{"formula": "Ba3Nb2O2(PO4)4", "sg": "P-1, No. 2", "xc": "r²SCAN", "ratio of bulk to shear moduli (K/G)": 2.19, "longitudinal speed of sound [km s⁻¹]": 4.63, "sound velocity v_T (shear mode) [km s⁻¹]": 2.47, "Debye velocity [km s⁻¹]": 2.75, "characteristic Debye temperature Θ [K]": 331, "κ_ph,min [W/(m·K)]": 0.87}
{"formula": "Ba-Mg-Ag compound BaMg2Ag3", "sg": "Cmcm, No. 63", "xc": "r²SCAN", "remark": "metallic, and in good metals electrons carry most of the heat", "ratio of bulk to shear moduli (K/G)": 2.62, "longitudinal speed of sound [km s⁻¹]": 3.25, "sound velocity v_T (shear mode) [km s⁻¹]": 1.64, "Debye velocity [km s⁻¹]": 1.83, "characteristic Debye temperature Θ [K]": 187, "κ_ph,min [W/(m·K)]": 0.42}
{"formula": "V2MnCo3Ga2", "sg": "Pn-3m", "xc": "r²SCAN", "remark": "metallic, and in good metals electrons carry most of the heat", "ratio of bulk to shear moduli (K/G)": 1.65, "longitudinal speed of sound [km s⁻¹]": 6.22, "sound velocity v_T (shear mode) [km s⁻¹]": 3.60, "Debye velocity [km s⁻¹]": 3.99, "characteristic Debye temperature Θ [K]": 521, "κ_ph,min [W/(m·K)]": 1.4}
{"formula": "iron copper antimonide (FeCuSb4)", "sg": "P2/m, No. 10", "xc": "r²SCAN", "remark": "metallic, and in good metals electrons carry most of the heat", "ratio of bulk to shear moduli (K/G)": 2.25, "longitudinal speed of sound [km s⁻¹]": 3.76, "sound velocity v_T (shear mode) [km s⁻¹]": 1.99, "Debye velocity [km s⁻¹]": 2.22, "characteristic Debye temperature Θ [K]": 235, "κ_ph,min [W/(m·K)]": 0.54}
{"formula": "barium lanthanum gold sulfide (BaLaAuS3)", "sg": "Cmcm, No. 63", "xc": "r2SCAN+rVV10", "ratio of bulk to shear moduli (K/G)": 2.21, "longitudinal speed of sound [km s⁻¹]": 3.78, "sound velocity v_T (shear mode) [km s⁻¹]": 2.01, "Debye velocity [km s⁻¹]": 2.24, "characteristic Debye temperature Θ [K]": 227, "κ_ph,min [W/(m·K)]": 0.50}
{"formula": "strontium calcium lanthanum selenide (SrCa2LaSe4)", "sg": "P2/m, No. 10", "xc": "r2SCAN+rVV10", "remark": "metallic, and in good metals electrons carry most of the heat", "ratio of bulk to shear moduli (K/G)": 1.61, "longitudinal speed of sound [km s⁻¹]": 4.68, "sound velocity v_T (shear mode) [km s⁻¹]": 2.73, "Debye velocity [km s⁻¹]": 3.03, "characteristic Debye temperature Θ [K]": 299, "κ_ph,min [W/(m·K)]": 0.62}
{"formula": "strontium lanthanum molybdenum oxide (Sr2LaMoO6)", "sg": "P21/c, No. 14", "xc": "r2SCAN+U", "ratio of bulk to shear moduli (K/G)": 2.43, "longitudinal speed of sound [km s⁻¹]": 5.95, "sound velocity v_T (shear mode) [km s⁻¹]": 3.07, "Debye velocity [km s⁻¹]": 3.43, "characteristic Debye temperature Θ [K]": 415, "κ_ph,min [W/(m·K)]": 1.1}
{"formula": "Zr-Pd-Ga-Bi compound Zr2Pd2GaBi", "sg": "I-42d, No. 122", "xc": "r²SCAN", "ratio of bulk to shear moduli (K/G)": 2.29, "longitudinal speed of sound [km s⁻¹]": 4.67, "sound velocity v_T (shear mode) [km s⁻¹]": 2.45, "Debye velocity [km s⁻¹]": 2.74, "characteristic Debye temperature Θ [K]": 296, "κ_ph,min [W/(m·K)]": 0.70}
{"formula": "C4H8N2O2S", "sg": "P-1, No. 2", "xc": "r2SCAN+rVV10", "ratio of bulk to shear moduli (K/G)": 3.10, "longitudinal speed of sound [km s⁻¹]": 3.60, "sound velocity v_T (shear mode) [km s⁻¹]": 1.71, "Debye velocity [km s⁻¹]": 1.92, "characteristic Debye temperature Θ [K]": 274, "κ_ph,min [W/(m·K)]": 0.89}
{"formula": "barium iron ruthenium oxide (Ba3Fe2RuO9)", "sg": "P-3m1, No. 164", "xc": "r2SCAN+U", "remark": "metallic, and in good metals electrons carry most of the heat", "ratio of bulk to shear moduli (K/G)": 2.05, "longitudinal speed of sound [km s⁻¹]": 6.00, "sound velocity v_T (shear mode) [km s⁻¹]": 3.26, "Debye velocity [km s⁻¹]": 3.64, "characteristic Debye temperature Θ [K]": 460, "κ_ph,min [W/(m·K)]": 1.3}
{"formula": "Hf4InAsN2", "sg": "P-6m2", "xc": "r²SCAN", "remark": "metallic, and in good metals electrons carry most of the heat", "ratio of bulk to shear moduli (K/G)": 1.63, "longitudinal speed of sound [km s⁻¹]": 5.01, "sound velocity v_T (shear mode) [km s⁻¹]": 2.91, "Debye velocity [km s⁻¹]": 3.23, "characteristic Debye temperature Θ [K]": 381, "κ_ph,min [W/(m·K)]": 0.95}
{"formula": "yttrium copper sulfide (Y8Cu2S)", "sg": "C2/m, No. 12", "xc": "r²SCAN", "remark": "metallic, and in good metals electrons carry most of the heat", "ratio of bulk to shear moduli (K/G)": 2.02, "longitudinal speed of sound [km s⁻¹]": 4.21, "sound velocity v_T (shear mode) [km s⁻¹]": 2.30, "Debye velocity [km s⁻¹]": 2.56, "characteristic Debye temperature Θ [K]": 253, "κ_ph,min [W/(m·K)]": 0.54}
{"formula": "InGe2Te3", "sg": "Immm, No. 71", "xc": "r2SCAN+rVV10", "remark": "metallic, and in good metals electrons carry most of the heat", "ratio of bulk to shear moduli (K/G)": 1.81, "longitudinal speed of sound [km s⁻¹]": 3.63, "sound velocity v_T (shear mode) [km s⁻¹]": 2.05, "Debye velocity [km s⁻¹]": 2.28, "characteristic Debye temperature Θ [K]": 225, "κ_ph,min [W/(m·K)]": 0.47}
{"formula": "iron silicide (FeSi64)", "sg": "P-43m, No. 215", "xc": "r²SCAN", "ratio of bulk to shear moduli (K/G)": 1.45, "longitudinal speed of sound [km s⁻¹]": 8.86, "sound velocity v_T (shear mode) [km s⁻¹]": 5.31, "Debye velocity [km s⁻¹]": 5.87, "characteristic Debye temperature Θ [K]": 646, "κ_ph,min [W/(m·K)]": 1.5}
{"formula": "indium vanadium oxide (InV2O5)", "sg": "Cmcm, No. 63", "xc": "r2SCAN+U", "remark": "metallic, and in good metals electrons carry most of the heat", "ratio of bulk to shear moduli (K/G)": 2.68, "longitudinal speed of sound [km s⁻¹]": 7.17, "sound velocity v_T (shear mode) [km s⁻¹]": 3.58, "Debye velocity [km s⁻¹]": 4.02, "characteristic Debye temperature Θ [K]": 521, "κ_ph,min [W/(m·K)]": 1.5}
{"formula": "GeTe2F12", "sg": "Pnnm, No. 58", "xc": "r²SCAN", "ratio of bulk to shear moduli (K/G)": 3.83, "longitudinal speed of sound [km s⁻¹]": 2.74, "sound velocity v_T (shear mode) [km s⁻¹]": 1.21, "Debye velocity [km s⁻¹]": 1.36, "characteristic Debye temperature Θ [K]": 160, "κ_ph,min [W/(m·K)]": 0.45}
{"formula": "molybdenum ruthenium nitride (Mo3Ru2N)", "sg": "P4132, No. 213", "xc": "r²SCAN", "remark": "metallic, and in good metals electrons carry most of the heat", "ratio of bulk to shear moduli (K/G)": 2.76, "longitudinal speed of sound [km s⁻¹]": 6.65, "sound velocity v_T (shear mode) [km s⁻¹]": 3.28, "Debye velocity [km s⁻¹]": 3.69, "characteristic Debye temperature Θ [K]": 466, "κ_ph,min [W/(m·K)]": 1.3}
{"formula": "Ni(IO3)2·2H2O", "sg": "Pbca", "xc": "r2SCAN+rVV10", "ratio of bulk to shear moduli (K/G)": 1.70, "longitudinal speed of sound [km s⁻¹]": 3.51, "sound velocity v_T (shear mode) [km s⁻¹]": 2.01, "Debye velocity [km s⁻¹]": 2.24, "characteristic Debye temperature Θ [K]": 293, "κ_ph,min [W/(m·K)]": 0.81}
{"formula": "Zr-W-Al compound Zr2WAl3", "sg": "R-3m, No. 166", "xc": "r²SCAN", "remark": "metallic, and in good metals electrons carry most of the heat", "ratio of bulk to shear moduli (K/G)": 1.53, "longitudinal speed of sound [km s⁻¹]": 6.28, "sound velocity v_T (shear mode) [km s⁻¹]": 3.71, "Debye velocity [km s⁻¹]": 4.11, "characteristic Debye temperature Θ [K]": 468, "κ_ph,min [W/(m·K)]": 1.1}
{"formula": "potassium cadmium oxide (K2CdO2)", "sg": "Pbcn, No. 60", "xc": "r²SCAN", "ratio of bulk to shear moduli (K/G)": 2.56, "longitudinal speed of sound [km s⁻¹]": 4.28, "sound velocity v_T (shear mode) [km s⁻¹]": 2.17, "Debye velocity [km s⁻¹]": 2.43, "characteristic Debye temperature Θ [K]": 271, "κ_ph,min [W/(m·K)]": 0.67}
{"formula": "Co2ZnGa2", "sg": "P4/mbm", "xc": "r²SCAN", "remark": "metallic, and in good metals electrons carry most of the heat", "ratio of bulk to shear moduli (K/G)": 2.26, "longitudinal speed of sound [km s⁻¹]": 5.26, "sound velocity v_T (shear mode) [km s⁻¹]": 2.78, "Debye velocity [km s⁻¹]": 3.10, "characteristic Debye temperature Θ [K]": 394, "κ_ph,min [W/(m·K)]": 1.1}
{"formula": "La-Cu-Zn-Ga compound La2CuZn3Ga4", "sg": "P-4m2, No. 115", "xc": "r²SCAN", "remark": "metallic, and in good metals electrons carry most of the heat", "ratio of bulk to shear moduli (K/G)": 1.75, "longitudinal speed of sound [km s⁻¹]": 4.54, "sound velocity v_T (shear mode) [km s⁻¹]": 2.58, "Debye velocity [km s⁻¹]": 2.87, "characteristic Debye temperature Θ [K]": 319, "κ_ph,min [W/(m·K)]": 0.75}
{"formula": "ordered Mg0.5Zn0.5Te", "sg": "I-42d, No. 122", "xc": "r2SCAN+rVV10", "ratio of bulk to shear moduli (K/G)": 2.53, "longitudinal speed of sound [km s⁻¹]": 3.83, "sound velocity v_T (shear mode) [km s⁻¹]": 1.95, "Debye velocity [km s⁻¹]": 2.18, "characteristic Debye temperature Θ [K]": 208, "κ_ph,min [W/(m·K)]": 0.44}
{"formula": "Nb3V3Sn2", "sg": "R32", "xc": "r²SCAN", "remark": "metallic, and in good metals electrons carry most of the heat", "ratio of bulk to shear moduli (K/G)": 2.88, "longitudinal speed of sound [km s⁻¹]": 5.14, "sound velocity v_T (shear mode) [km s⁻¹]": 2.50, "Debye velocity [km s⁻¹]": 2.81, "characteristic Debye temperature Θ [K]": 325, "κ_ph,min [W/(m·K)]": 0.85}